Within GGA-PBEsol, Br replacing O (site 4 of 6) in monoclinic NbTaO5 in No. 10 (1 in 20) is found to have a theoretical gap between filled and empty levels of 0.000 eV.
Ni replacing Al in calcium titanate-type magnesium aluminate (1 in 20) was studied in TM, where its theoretical gap between filled and empty levels equals 0.885 eV.
Within r²SCAN+rVV10, Zn substituting for Hg in stannite Cu2HgGeTe4 in I-42m (1 in 4) is found to have a theoretical gap between filled and empty levels of 0.000 eV.
Within r²SCAN, neutral antisite Si on the C sublattice (site 1 of 2) in cubic Si8C7Ge in No. 216 (64-atom cell) is found to have a theoretical gap between filled and empty levels of 0.000 eV.
Within HSE, Co replacing In in pyrochlore indium disilicate (1 in 8) is found to have a theoretical gap between filled and empty levels of 1.672 eV, a net spin moment of the cell of 4 μB and a largest spin moment on one atom of 3.104 μB.
Rb2BaO2 in C2/m was studied in GGA-PBEsol, where its theoretical gap between filled and empty levels equals 0.069 eV.
O replacing F (site 2 of 6) in triclinic Rh2BaF12 in No. 2 (1 in 24) was studied in HSE06+D3(BJ), where its theoretical gap between filled and empty levels equals 1.992 eV, its net spin moment of the cell equals 9 μB and its largest spin moment on one atom equals 1.161 μB.
Na replacing Sn in tetragonal rutile tin dioxide (12.5% Na) was studied in DD-r²SCANH, where its theoretical gap between filled and empty levels equals 0.983 eV, its net spin moment of the cell equals 3 μB and its largest spin moment on one atom equals 0.520 μB.
Au replacing Pb in hexagonal PbRbAs in No. 186 (1 in 8) was studied in PBEsol+D3(BJ) (remark: doubtful: the moment doesn't fit the electron count, so bands are partly filled on this k-mesh), where its theoretical gap between filled and empty levels equals 0.000 eV.
S substituting for F in cubic Rb2TiF6 in Fm-3m (1 in 24) was studied in HSE, where its theoretical gap between filled and empty levels equals 2.351 eV and its net spin moment of the cell equals 1 μB.
Cu replacing Fe in trigonal Fe2CaBa3O9 in No. 164 (1 in 6) was studied in HSE, where its theoretical gap between filled and empty levels equals 1.073 eV, its net spin moment of the cell equals 3 μB and its largest spin moment on one atom equals 2.725 μB.
H replacing O (site 3 of 4) in monoclinic monocalcium aluminate (CaAl2O4) in No. 11 (12.5% H) was studied in LDA (remark: doubtful), where its theoretical gap between filled and empty levels equals 0.000 eV.
trigonal CdCuNaS2 in No. 156 was studied in GGA-PBEsol, where its theoretical gap between filled and empty levels equals 0.094 eV.
Within MS1, Si substituting for Sn in L12 Pd3Sn in Pm-3m (1 in 8) is found to have a theoretical gap between filled and empty levels of 0.000 eV.
Within r²SCAN0, Mn substituting for V in alpha-V2O5 in Pmmn (25% Mn) is found to have a theoretical gap between filled and empty levels of 3.196 eV, a net spin moment of the cell of 2 μB and a largest spin moment on one atom of 2.580 μB.
Within LDA, Ga substituting for Si (site 1 of 3) in GeSi6 in I41/amd (8.33% Ga) is found to have a theoretical gap between filled and empty levels of 0.000 eV.
Within HSEsol, Ge replacing As in triclinic Co2CuAs2O8 in No. 2 (1 in 8) is found to have a theoretical gap between filled and empty levels of 0.997 eV, a net spin moment of the cell of 29 μB and a largest spin moment on one atom of 3.068 μB.
rock-salt tin telluride in No. 225 was studied in r²SCAN+rVV10, where its theoretical gap between filled and empty levels equals 0.049 eV.
Within HSE, neutral antisite P on the Br sublattice in tetragonal Zn2PBr in No. 122 (32-atom cell) is found to have a theoretical gap between filled and empty levels of 0.000 eV.
A neutral vacant As site (site 1 of 4) in rhombohedral AlIn6As4Sb3 in No. 160 (42-atom cell) was studied in HSE, where its theoretical gap between filled and empty levels equals 0.000 eV.
tetragonal FeCs3Br5 in No. 140 was studied in B1WC, where its theoretical gap between filled and empty levels equals 2.655 eV and its largest spin moment on one atom equals 3.524 μB.
Within GGA-PBEsol, Cu replacing Cd in orthorhombic Zn3CdO4 in No. 31 (1 in 4) is found to have a theoretical gap between filled and empty levels of 0.000 eV.
Tl replacing Cd (site 3 of 4) in trigonal ZnCd4MgTe6 in No. 156 (1 in 12) was studied in HSE, where its theoretical gap between filled and empty levels equals 0.202 eV and its largest spin moment on one atom equals 0.182 μB.
Within WC, Sb substituting for Cu in 2H-CuAlO2 in P63/mmc (1 in 8) is found to have a theoretical gap between filled and empty levels of 0.000 eV.
triclinic HgGa15P8As8 in No. 1 was studied in HSE, where its theoretical gap between filled and empty levels equals 0.000 eV.
A neutral vacant P site (site 3 of 7) in monoclinic Al3GaIn3P7 in No. 8 (42-atom cell) was studied in DD-r²SCANH, where its theoretical gap between filled and empty levels equals 0.000 eV and its largest spin moment on one atom equals 0.127 μB.
Within r²SCAN, Cl substituting for O (4-fold site) in Na4MoN2O2 in P-1 (1 in 8) is found to have a theoretical gap between filled and empty levels of 0.966 eV.
Within HSE, a neutral Ge-on-S antisite (site 4 of 4) in KLaGeS4 in P21 (28-atom cell) is found to have a theoretical gap between filled and empty levels of 1.550 eV.
A neutral interstitial Li atom in hexagonal SnGe5 in No. 186 (48-atom cell) was studied in OFR2, where its theoretical gap between filled and empty levels equals 0.000 eV.
Within GGA-PBEsol, a neutral native As interstitial in orthorhombic SrAs in No. 71 (32-atom cell) is found to have a theoretical gap between filled and empty levels of 0.000 eV.
Within r²SCAN, monoclinic Zn5Hg3S4Te4 in No. 6 is found to have a theoretical gap between filled and empty levels of 0.000 eV.
Within HSEsol, Ga replacing Al (site 1 of 2) in orthorhombic Al2In4P5As in No. 25 (1 in 4) is found to have a theoretical gap between filled and empty levels of 1.524 eV.